Calculated properties

According to PBE0, Sn3PbTe4 (space group Pm-3m) has a computed E_g of 1.10 eV. At the evGW0@r2SCAN level, monoclinic C2 Na1 O2 (space group C2/m) shows a computed E_g of 5.29 eV. According to GW (G₀W₀@r2SCAN), rhombohedral Bi1 Ga1 O3 (space group R3c) has a computed E_g of 4.16 eV. At the WC level, tetragonal Co1 La1 Si1 (space group I4_1md) shows a computed E_g of 0.00 eV. According to DFT-r2SCAN, tetragonal Ag1 N2 P1 (space group I-42d) has a computed E_g of 2.36 eV. At the DD-r2SCANH level, trigonal Hf2 N3 Na1 (space group P-3m1) shows a computed E_g of 3.25 eV. According to rVV10, 3R-NbSe2 (space group R3m) (+0.5% biaxial strain in the (0001) plane) has a computed E_g of 0.00 eV. Experiment gives unstrained NbSe2 (2H, P63/mmc) a band gap of 0 eV (a metal, no gap). At the B1WC level, Ga7AlSe8 (space group P3m1) shows a computed E_g of 1.84 eV. At the DD-r2SCANH level, HgSb2Te2Cl2 (space group C2/m) shows a computed E_g of 1.18 eV. According to PBEsol+DMFT, tetragonal Cu1 Mn1 Zn6 (space group P4/mmm) (-1% (001) biaxial strain) has a computed E_g of 0.00 eV. At the SCAN+rVV10 level, kesterite-type Li2CuPS4 shows a computed E_g of 2.46 eV. At the evGW0@r2SCAN level, chalcopyrite zinc germanium diarsenide (space group I-42d) (+2.4% (110) biaxial strain) shows a computed E_g of 0.80 eV. As measured, unstrained ZnGeAs2 (chalcopyrite, I-42d) has a band gap of 1.15 eV (300 K).